Computed values

compound, symmetry, case, functional, remark, result
clean Ru(0001) surface, -, "band of the S-C stretch of CH2 bonded to C and S (one mode per cell) at the reacting site after the step EtSH → SEt* + H* (EtSH dissociates at a bond to H), simulation cell of 1.0 nm²", r2SCAN+rVV10, such values missed their lab check in r2SCAN+rVV10; the product may have lower forms, harmonic frequency 632 cm^-1; harmonic band position after H → D exchange 601 cm^-1
reaction Hf(N(CH3)2)3(NH2)(Cp)* + H* → Hf(N(CH3)2)2(NH2)(Cp)* + HN(CH3)2* on Hf/N-terminated HfN(100), -, -, harmonic transition-state theory on RPBE//rev-vdW-DF2, a much lower path may exist, "log10 k_fwd (s⁻¹ per site, unit coverages) at 200 °C -6.4; log10 k_fwd (s⁻¹ per site, unit coverages) at 300 °C -2.9; log10 k_fwd (s⁻¹ per site, unit coverages) at 400 °C -0.5; log10 of the reverse reaction rate per site in s⁻¹ at unit coverages and 300 °C -6.0"
(101) surface of α-cristobalite SiO2 with 4.9 Q³ silanols/nm², -, "band of the symmetric Mo-Cl stretch of Cl bonded to Mo (mixed with the skeletal bend at Mo bonded to two Cl, N and two O; one mode per cell) at the reacting site after the step O-MoOCl3* + NH3 → O-MoOCl2(NH2)* + HCl (earlier: MoOCl4 binds at O-H and loses Cl as HCl), simulation cell of 1.6 nm²", GGA-PBEsol, the product may have lower forms, average interatomic distance in the bonds that stretch 2.381 Å
GB diffusion of Ti in the Σ5 (210)[001] symmetric tilt GB of fcc Al, -, -, r²SCAN, this method missed its lab check; may depend on the cell's width, "Ti_Al–V_Al pair migration barrier along [001] 1.21 eV; Ti_Al–V_Al pair migration barrier along [1-20] 1.39 eV; Ti interstitial/interstitialcy migration energy, [001] direction 1.25 eV; Ti interstitial/interstitialcy migration energy, [1-20] direction 1.63 eV"
gas-phase ion-pair formation e⁻ + YH(OiPr)2 → YH(OiPr)⁺ + OiPr⁻ + e⁻, -, -, ωB97M-V//ωB97X-D3(BJ), not checked against measurements, thermochemical reaction threshold ΔE(0 K) 8.90 eV
amorphous In-Zn-O with In:Zn = 2:1, -, "Zn atom (bonded to 4 O at 1.90 to 2.11 Å), quenched, defect-free, sample ID 7", r2SCAN with semicore states, "such values missed their lab check; a learned potential made the glass; the sign means little, as η is near 1", ⁶⁷Zn NMR quadrupolar coupling parameter C_Q 22.7 MHz
hexagonal CMo, No. 187, "migration of the fluorine interstitial, fluorine substitutes for and ejects a lattice carbon atom during migration, along [001], where diffusion is fastest, exposed to F2 gas at 1 bar, hypothetical dilute solid solution with no compound formed", r2SCAN+rVV10 + harmonic transition-state theory on rescaled r2SCAN geometries and vibrations, not checked against measurements, log₁₀[Φ/(atoms m⁻¹ s⁻¹)] at 100 °C -44.8; log₁₀[Φ/(atoms m⁻¹ s⁻¹)] at 400 °C -16.7; log₁₀[Φ/(atoms m⁻¹ s⁻¹)] at 800 °C -3.6
Ge(100)-(2×1) passivated with one H per dimer atom (two per dimer), -, "etch step I(g) → I (on its neighbour Ge), with the surface's Ge-Ge (the named bond) parted, and Ge-H formed (the first reaction of I• near the Ge-Ge dimer bond of (*Ge)2(*GeH)GeI), cell area 1.28 nm²", transition-state theory on RPBE//r2SCAN+rVV10, r2SCAN+rVV10 missed its lab check on barriers; a barrierless path may exist; another bond may react more easily; semilocal DFT tends to lower or remove radicals' barriers, log10 of the kinetic constant in s⁻¹ for the adsorbed molecule passing over the barrier at 25 °C 8.8; log10 of the kinetic constant in s⁻¹ for the adsorbed molecule passing over the barrier at 250 °C 10.4; log10 of the kinetic constant in s⁻¹ for the adsorbed molecule passing over the barrier at 600 °C 11.3
reaction AlH3(N(CH3)3)* → AlH2(N(CH3)3)* + H* on Al/Ir-terminated IrAl(110) precovered with 9.8 F per nm², -, A = 1.02 nm², rev-vdW-DF2, "this method missed its lab check on clean surfaces' barriers; the surface itself rearranges; a bond is so stretched that an adsorbate may be little more than its pieces; the layer rearranges into a lower form than its reference; it may split as it lands; the layer has a lower arrangement that the search missed; counts from the reactant's rearranged layer; the top may be too high, as its layer is in a higher form than the reactant's; the search may have missed a lower arrangement of the layer; may include a further rebuilding of the surface", activation energy from the adsorbed reactant 0.42 eV
elementary step N2O(ads) → NO(ads) + N(ads) on Mo(110) at a toluene precoverage of 1.1 nm⁻², -, A = 1.75 nm², harmonic transition-state theory on optB88-vdW//rev-vdW-DF2, the same calculation in rev-vdW-DF2 missed its lab check on clean surfaces' barriers, "log10 of the reverse reaction rate per site in s⁻¹ at unit coverages and 300 °C -10.4; log10 γ (reaction probability per gas-phase collision with the surface, no blocking by the layer, 300 °C) 0.0"
rock salt AlN with Mg on 25% of the cation sites and V on 12.5% of the cation sites, -, "stress-free, one quasi-random Al30Mg12V6N48 cell", DFT-LDA, not checked against measurements, lattice constant a 4.089 Å
amorphous In-Zn-O with In:Zn = 1:1, -, "In atom (bonded to 6 O; 3.56 Å from the defect) at interstitial H (charge -1; as a hydroxyl; nearest metals Zn at 2.4 Å, Zn at 2.5 Å, Zn at 2.6 Å, Zn at 2.8 Å and In at 3.3 Å)", r²SCAN, "not checked against measurements; a learned potential made the glass; it may ionize in a larger cell; metals trap two of the electrons, and in HSE06 such forms are almost never as stable as charge +1; without the cell's charged background, about 0.2 eV higher per unit of positive charge; with the core hole its sign may differ", "In 1s binding energy shift without final-state effects, relative to the In average in the defect-free film -0.03 eV; change in the atom's initial-state In 1s binding energy on introducing the defect -0.01 eV"
cubic AsGa, -, "substitutional nitrogen on the arsenic site complexed with substitutional oxygen on the arsenic site, charge 0, spin 1/2, about Cs symmetry, nucleus: As with 4 Ga at 2.45 to 2.48 Å, 5.65 Å from the atom with the most spin", HSE, this charge is never the stable one; the isotropic part lacks core polarization; in a test radical the isotropic part was over 25% off the all-electron value, smallest-magnitude principal value of the ⁷⁵As hyperfine tensor 23.5 MHz; intermediate-magnitude principal value of the ⁷⁵As hyperfine tensor 24.0 MHz; ⁷⁵As A-tensor principal value A3 (ordered by increasing magnitude) 40.1 MHz
W_Zn-H complex near the a-HfO2/a-InGaZn4O7 interface, -, distance from interface 1 into the amorphous HfO2: 0.3 Å, TASK, one site in one model; one charge is only metastable; the glass itself may hold the carrier; the passivant doesn't stay bonded at the defect; includes a wider rearrangement of the stack; the same calculation in HSE06 missed its lab check, thermodynamic charge-state transition energy (+4/+3) measured from the valence band top of amorphous InGaZn4O7 2.54 eV
Si(100)-(2×1) with a monolayer of hydrogen (one H on every dimerized Si), -, "reaction Si-H* + SiH2(NMe2)2 → Si-SiH2(NMe2)* + HNMe2 (ligand exchange on a hydrogen-ended surface), simulation cell of area 1.18 nm²", RPBE//r2SCAN+rVV10, not checked against measurements, E_ads before reaction (negative = bound) 0.49 eV; reaction energy with reactants and products at infinite separation 0.41 eV
otherwise clean InAs(110), -, "reaction Ga(C2H5)2* → GaC2H5* + H* + C2H4(g) (β-hydride elimination; the group's β H atom goes to a surface In atom that is bonded to its site) at two bonded surface atoms (In-H and As-Ga(C2H5)2), 1.57 nm² cell", RPBE//r2SCAN+rVV10, not checked against measurements, barrier height 1.63 eV; activation energy of the reverse reaction starting from the adsorbed products 0.57 eV
"GaMe3 adsorbed on GaN(0001), with H on three in four of the top Ga atoms", -, "coverage 0.95 per nm², reacted: split into GaC2H6 (on H) and CH3 (on Ga), 1 Ga-C bond opened", ωB97M-V//r2SCAN+rVV10, not checked against measurements; the slab has an unscreened polarization field; other products may be lower, "adsorption energy with surface reaction, referenced to the gas-phase molecule (exothermic negative) -1.96 eV"
non-crystalline In–Ga–Zn oxide with [In]:[Ga]:[Zn] = 2:1:1, -, "O atom (of a hydroxyl; neighbours Ga at 2.12 Å (which has 5 O), In at 2.15 Å (5 O), In at 2.27 Å (6 O); H at 0.975 Å; 0.97 Å from the defect) at interstitial H (charge -1; as a hydroxyl; nearest metals In at 2.4 Å, Ga at 2.5 Å, In at 2.8 Å, In at 2.8 Å and In at 3.2 Å)", LAK on r2SCAN geometries, "such values missed their lab check; a learned potential made the glass; it may ionize in a larger cell; metals trap two of the electrons, and in HSE06 such forms are almost never as stable as charge +1; includes a lasting rearrangement of the glass", oxygen-17 quadrupolar coupling C_Q -5.30 MHz; quadrupole asymmetry parameter η 0.18
the aqueous cleavage of the Si-O bond of Si(OSiH3)3-OSiH3 (a cluster model of SiO2) by H2PO4⁻, -, "3 further explicit waters, etchant at 1 mol/L, associative path", ωB97M-V/C-PCM//B3LYP-D4, this method missed its lab check, maximum Gibbs energy rise from the reactants or any minimum to a later transition state at 25 °C 63.0 kJ mol⁻¹; log10 of the Eyring rate constant per bond (s⁻¹) at 25 °C and 1 M etchant 1.8
cubic Rh, No. 225, "Nb randomly substituted for Rh, defect-to-lattice-site ratio 5.8:100", r2SCAN on PBEsol geometries, -, approx. Rh share of PDOS(EF) 98 %; approx. Nb share of PDOS(EF) 2 %
Si–Si bond rupture in aqueous medium with F⁻ as the etching species (silicon represented by the cluster Si(OH)3–SiH(SiH3)2), -, "explicit solvation by 3 further H2O, 1 mol dm⁻³ etchant, by an associative mechanism", PBE0-D3(BJ)/SMD//B3LYP-D4, this method missed its lab check, "relative Gibbs energy of the pre-reactive complex (25 °C, separated reactants as zero) 8.8 kJ mol⁻¹; G(TS1) − G(separated reactants) for Si–F formation at 25 °C 44.3 kJ mol⁻¹; free-energy difference at 25 °C (first intermediate, an adduct, minus separated reactants) 31.7 kJ mol⁻¹; Gibbs free energy ΔG at 25 °C of the second transition state, in which the Si–Si bond breaks, referenced to infinitely separated reactants 34.5 kJ mol⁻¹; Gibbs energy of the 2nd intermediate with respect to the infinitely separated reactants at 25 °C (bond ruptured, new group attached to the centre) 1.3 kJ mol⁻¹; Gibbs energy ΔG of transition state 3 (hydrogen transfer step) with respect to infinitely separated reactants at 25 °C 12.3 kJ mol⁻¹"
non-crystalline In–Ga–Zn oxide with [In]:[Ga]:[Zn] = 4:2:3, -, "Zn atom (bonded to 4 O; 3.96 Å from the defect) at an O vacancy with one H 2.7 Å away (charge -1; as H on metal; the missing O was bonded to 1 In, 1 Ga and 1 Zn; the metals nearest to the vacant site are Zn at 1.8 Å, In at 1.8 Å, In at 2.8 Å, In at 2.9 Å and Ga at 3.1 Å)", HSE06 on r2SCAN geometries, "such values missed their lab check; a learned potential made the glass; metals trap two of the electrons, and in HSE06 such forms are almost never as stable as charge +1", ⁶⁷Zn NMR quadrupolar coupling parameter C_Q 16.1 MHz
non-crystalline In2O3, -, "In atom (bonded to 5 O; 3.92 Å from the defect) at interstitial H (charge -1; as a hydroxyl; nearest metals In at 2.7 Å, In at 2.8 Å, In at 2.9 Å, In at 3.2 Å and In at 3.7 Å)", r²SCAN, "such values missed their lab check, which had only other elements; a learned potential made the glass; metals trap two of the electrons, and in HSE06 such forms are almost never as stable as charge +1", ¹¹⁵In NMR quadrupolar coupling parameter C_Q -142 MHz; quadrupole asymmetry parameter η 0.42
C-type O3Y2, -, "substitutional chlorine on the oxygen site, charge 0, spin 1/2, about C1 symmetry, nucleus: Y with 6 O at 2.27 to 2.34 Å, 3.62 Å from the atom with the most spin", HSE, "hardly checked against measurements for such a metal; the orbital term is left out, and may be large; the isotropic part lacks core polarization", isotropic hyperfine constant a of yttrium-89 -23.0 MHz; axial component b of the ⁸⁹Y hyperfine tensor (where A∥ = a + 2b) -1.38 MHz